1. Ti₂PtNiSi₄ in Pm, +1.6% (001) biaxial strain: DFT (PBE) electronic DOS in a window of about ±0.2 eV centered on the Fermi energy 0.378 states/eV per atom, energy difference ΔE with respect to the unstrained lattice 4.021 meV/atom, ⟨σ∥⟩ (tension positive) 2.961 GPa
2. Ru3Co in Imm2, -1.5% uniaxial strain along [010]: DFT (LDA) electronic DOS in a window of about ±0.2 eV centered on the Fermi energy 1.099 states/eV per atom, mean Fermi speed 3.741 10⁵ m/s, spin polarization around the Fermi energy 4.88 %, largest on-site spin moment 0.271 Bohr magnetons
3. VMoN₂ in Pmm2: r2SCAN+rVV10 electronic DOS in a window of about ±0.2 eV centered on the Fermi energy 0.454 states/eV per atom
4. rutile TaO2 in P42/mnm: optB88-vdW+U electronic DOS in a window of about ±0.2 eV centered on the Fermi energy 0.405 states/eV per atom
5. Ta₂VMn in P2/m, +1% (001) biaxial strain: DFT (PBE) electronic DOS in a window of about ±0.2 eV centered on the Fermi energy 0.998 states/eV per atom, mean Fermi speed 3.694 10⁵ m/s, energy difference ΔE with respect to the unstrained lattice 2.435 meV/atom, ⟨σ∥⟩ (tension positive) 2.797 GPa
6. Zr3Mo2N5 in R-3m, -1% biaxial strain in the (0001) plane: optB88-vdW electronic DOS in a window of about ±0.2 eV centered on the Fermi energy 0.467 states/eV per atom
7. Ti2NbTa2C5 in R3m, at 4.5 GPa: WC electronic DOS in a window of about ±0.2 eV centered on the Fermi energy 0.305 states/eV per atom
8. Ta₂In₃ in P4/m: DFT (PBEsol) electronic DOS in a window of about ±0.2 eV centered on the Fermi energy 0.565 states/eV per atom, modulus of rigidity (Hill average) 46.05 GPa, Young's modulus (Voigt–Reuss–Hill average) 123.3 GPa, elastic modulus C11 192.0 GPa, elastic modulus C12 100.6 GPa, elastic modulus C13 96.69 GPa
9. L12 PdCu3 in Pm-3m, +2% biaxial strain in the (111) plane: DFT (PBEsol) electronic DOS in a window of about ±0.2 eV centered on the Fermi energy 0.369 states/eV per atom, mean Fermi speed 6.480 10⁵ m/s, energy difference ΔE with respect to the unstrained lattice 9.065 meV/atom, ⟨σ∥⟩ (tension positive) 5.477 GPa
10. Sn2S3Se in P3m1: PW91 (remark: doubtful) electronic DOS in a window of about ±0.2 eV centered on the Fermi energy 0.161 states/eV per atom
11. SbFeCTe in Pmn2₁: DFT (PBE) electronic DOS in a window of about ±0.2 eV centered on the Fermi energy 0.638 states/eV per atom, largest on-site spin moment 1.787 Bohr magnetons
12. PdZnAl₆ in Pmmm, -1% [100] uniaxial strain: DFT (PBE) electronic DOS in a window of about ±0.2 eV centered on the Fermi energy 0.345 states/eV per atom, energy difference ΔE with respect to the unstrained lattice 0.559 meV/atom, uniaxial tensile stress (negative in compression) -0.739 GPa
13. TaMoS4 in Cm, +0.75% biaxial strain in the (100) plane: DFT (LDA) electronic DOS in a window of about ±0.2 eV centered on the Fermi energy 0.441 states/eV per atom, energy difference ΔE with respect to the unstrained lattice 1.618 meV/atom, ⟨σ∥⟩ (tension positive) 2.059 GPa
14. Cu in Fm-3m: r2SCAN+rVV10 electronic DOS in a window of about ±0.2 eV centered on the Fermi energy 0.284 states/eV per atom, mean Fermi speed 11.41 10⁵ m/s, modulus of rigidity (Hill average) 60.63 GPa, Young's modulus (Voigt–Reuss–Hill average) 162.8 GPa, elastic modulus C11 211.8 GPa, elastic modulus C12 152.2 GPa; vs lab value: shear modulus = 46 GPa (fcc), Young's modulus = 123 GPa (fcc), C11 = 169 GPa (cubic, 298 K), C12 = 121.4 GPa (fcc)
15. CdSnS₂ in P4/nmm: rev-vdW-DF2 electronic DOS in a window of about ±0.2 eV centered on the Fermi energy 0.209 states/eV per atom
16. MgNbMo₂ in P2/m: DFT (PBE) electronic DOS in a window of about ±0.2 eV centered on the Fermi energy 0.722 states/eV per atom, mean Fermi speed 4.140 10⁵ m/s